## α-dicobalt diphosphate
r²SCAN+U results
largest atomic moment: 2.65 μB
magnetisation: 0.00 T
lead of parallel spins over the best other order: -3 meV per magnetic atom

## GeV4Se4S4 (space group F-43m, No. 216)
r2SCAN meta-GGA results
remark: the magnetic order is undecided
largest atomic moment: 1.37 μB
magnetisation: 0.00 T

## Ba2NbVO6 (space group I4/mmm, No. 139)
r2SCAN meta-GGA results
largest atomic moment: 1.42 μB
magnetisation: 0.00 T
size of the spin polarisation at Fermi level: 0.00 %
lead of parallel spins over the best other order: -26 meV per magnetic atom

## ordered W0.5Mo0.5O2 (space group P2_1/c, No. 14)
r²SCAN+U results
largest atomic moment: 1.66 μB
magnetisation: 0.66 T
size of the spin polarisation at Fermi level: 100 %
lead of parallel spins over the best other order: 40 meV per magnetic atom

## Ni2V4O9 (space group Cc, No. 9)
r²SCAN+U+rVV10 results
remark: the magnetic order is undecided
largest atomic moment: 1.65 μB
magnetisation: 0.16 T
lead of parallel spins over the best other order: -23 meV per magnetic atom

## MnV2O5 (space group Cmcm)
r²SCAN+U results
largest atomic moment: 3.94 μB
magnetisation: 0.00 T
lead of parallel spins over the best other order: -12.4 meV per magnetic atom

## CuTi2O5 (space group C2/c)
r²SCAN+U results
largest atomic moment: 0.71 μB
magnetisation: 0.00 T
lead of parallel spins over the best other order: -13 meV per magnetic atom

## CeNiGa2 (space group Cmmm, No. 65)
r2SCAN meta-GGA results
remark: the magnetic order is undecided
largest atomic moment: 0.86 μB
magnetisation: 0.00 T
size of the spin polarisation at Fermi level: 0.00 %
lead of parallel spins over the best other order: -3 meV per magnetic atom

## antiperovskite Mn3RhN (space group Pm-3m)
r2SCAN meta-GGA results
largest atomic moment: 3.17 μB
magnetisation: 0.00 T
size of the spin polarisation at Fermi level: 0.00 %
lead of parallel spins over the best other order: -193 meV per magnetic atom

## Zr5Au3 (space group P4/mmm)
r2SCAN meta-GGA results
remark: the magnetic order is undecided
largest atomic moment: 0.51 μB
magnetisation: 0.00 T
size of the spin polarisation at Fermi level: 0.00 %
lead of parallel spins over the best other order: -4 meV per magnetic atom

## Li2Fe2Si4O11 (space group P-1, No. 2)
r²SCAN+U results
remark: the magnetic order is undecided
largest atomic moment: 3.43 μB
magnetisation: 0.44 T
lead of parallel spins over the best other order: -1 meV per magnetic atom

## MnCuGa (space group Imma)
r2SCAN meta-GGA results
largest atomic moment: 4.01 μB
magnetisation: 0.00 T
size of the spin polarisation at Fermi level: 0.00 %
lead of parallel spins over the best other order: -103 meV per magnetic atom

## Zr2Mn4P3 (space group Amm2, No. 38)
r2SCAN meta-GGA results
largest atomic moment: 3.73 μB
magnetisation: 1.13 T
size of the spin polarisation at Fermi level: 26 %
lead of parallel spins over the best other order: 25 meV per magnetic atom

## Cu5V2O10 (space group P2_1/c, No. 14)
r²SCAN+U results
largest atomic moment: 0.65 μB
magnetisation: 0.00 T
lead of parallel spins over the best other order: -16 meV per magnetic atom

## VPt4 (space group Cmmm, No. 65)
r2SCAN meta-GGA results
largest atomic moment: 1.47 μB
magnetisation: 0.00 T
size of the spin polarisation at Fermi level: 0.00 %
lead of parallel spins over the best other order: -5 meV per magnetic atom

## Sc4Cu2O (space group I4/mmm)
r2SCAN meta-GGA results
remark: the magnetic order is undecided
largest atomic moment: 0.08 μB
magnetisation: 0.08 T
size of the spin polarisation at Fermi level: 30 %
lead of parallel spins over the best other order: 1 meV per magnetic atom

## Zn2V3O8 (space group P6_3mc, No. 186)
r²SCAN+U results
remark: the magnetic order is undecided
largest atomic moment: 0.81 μB
magnetisation: 0.26 T
lead of parallel spins over the best other order: 1 meV per magnetic atom

## MgMnAl (space group Imma, No. 74)
r2SCAN meta-GGA results
largest atomic moment: 3.51 μB
magnetisation: 0.00 T
size of the spin polarisation at Fermi level: 0.00 %
lead of parallel spins over the best other order: -18 meV per magnetic atom

## CuMnTeO6 (space group Pc, No. 7)
r2SCAN meta-GGA results
largest atomic moment: 2.69 μB
magnetisation: 0.25 T
lead of parallel spins over the best other order: -28 meV per magnetic atom

## CaFeAl4 (space group Pmma, No. 51)
r2SCAN meta-GGA results
largest atomic moment: 1.57 μB
magnetisation: 0.00 T
size of the spin polarisation at Fermi level: 0.00 %
lead of parallel spins over the best other order: -12 meV per magnetic atom

## La3Rh2 (space group R-3, No. 148)
r2SCAN meta-GGA results
remark: the magnetic order is undecided
largest atomic moment: 0.02 μB
magnetisation: 0.02 T
size of the spin polarisation at Fermi level: 11 %

## LiFeGeO4 (space group R3, No. 146)
HSE06 hybrid DFT results
remark: the magnetic order is undecided
largest atomic moment: 3.85 μB
magnetisation: 0.00 T
lead of parallel spins over the best other order: -5 meV per magnetic atom

## Cs2Cu3NiF10 (space group P-1, No. 2)
r²SCAN+U results
largest atomic moment: 1.73 μB
magnetisation: 0.05 T
lead of parallel spins over the best other order: -19 meV per magnetic atom

## Ti3FeAs2 (space group P-4m2, No. 115)
r2SCAN meta-GGA results
largest atomic moment: 2.34 μB
magnetisation: 0.00 T
size of the spin polarisation at Fermi level: 0.00 %
lead of parallel spins over the best other order: -74 meV per magnetic atom

## VMn2NiP2 (space group Pmc2_1, No. 26)
r2SCAN meta-GGA results
largest atomic moment: 3.53 μB
magnetisation: 0.00 T
size of the spin polarisation at Fermi level: 0.00 %
lead of parallel spins over the best other order: -32 meV per magnetic atom

## Fe3Ni8 (space group C2/m)
r2SCAN meta-GGA results
largest atomic moment: 3.12 μB
magnetisation: 1.41 T
size of the spin polarisation at Fermi level: 66 %
lead of parallel spins over the best other order: 39.4 meV per magnetic atom

## MgNi4O8 (space group R-3m, No. 166)
HSE06 hybrid DFT results
largest atomic moment: 1.71 μB
magnetisation: 0.00 T
lead of parallel spins over the best other order: -5 meV per magnetic atom

## FeCo3Ni3 (space group R3m)
r2SCAN meta-GGA results
largest atomic moment: 2.86 μB
magnetisation: 1.60 T
size of the spin polarisation at Fermi level: 70 %
lead of parallel spins over the best other order: 17 meV per magnetic atom

## V4Si4O13 (space group P-1, No. 2)
r²SCAN+U+rVV10 results
largest atomic moment: 2.19 μB
magnetisation: 0.00 T
lead of parallel spins over the best other order: -11 meV per magnetic atom

## Co21Al2B6 (space group Fm-3m, No. 225)
r2SCAN meta-GGA results
largest atomic moment: 2.12 μB
magnetisation: 1.08 T
size of the spin polarisation at Fermi level: 56 %
lead of parallel spins over the best other order: 26 meV per magnetic atom

## MgNiGe2O6 (space group C2/c, No. 15)
r²SCAN+U results
largest atomic moment: 1.71 μB
magnetisation: 0.00 T
lead of parallel spins over the best other order: -2 meV per magnetic atom

## FeB-type manganese monoboride (space group Pnma, No. 62)
r²SCAN+rVV10 results
largest atomic moment: 2.14 μB
magnetisation: 1.46 T
size of the spin polarisation at Fermi level: 26 %
lead of parallel spins over the best other order: 116 meV per magnetic atom
lab value: saturation moment per atom 0.96 μB